Computed values

formula; case; functional; remark; result
an O vacancy in amorphous In-Ga-Zn oxide (In:Ga:Zn = 3:1:1); 168-atom sample no. 6; HSE06 (relaxed in HSE06) + transition-state theory with r²SCAN prefactors; "a learned potential made the glass; not checked against measurements"; "log10(D [cm²/s]) (q = +2, T = 100 °C) -22.7; log10(D [cm²/s]) (q = +2, T = 200 °C) -17.8"
V_O defect in amorphous InGaZnO4 generated with a cooling rate of 3 K/ps; structure 1, 168 atoms per cell; HISS + transition-state theory with r²SCAN prefactors; "a learned potential made the glass; not checked against measurements"; "log10(D [cm²/s]) (q = +2, T = 100 °C) -21.8; log10(D [cm²/s]) (q = +2, T = 200 °C) -17.4; log10(D [cm²/s]) (q = +2, T = 300 °C) -14.6; log10(D [cm²/s]) (q = +2, T = 400 °C) -12.6"